Computed values

AuPt₂Sn (P4/mmm); PBEsol (remark: without LO-TO splitting); highest-frequency Γ mode without LO–TO splitting 160 cm-1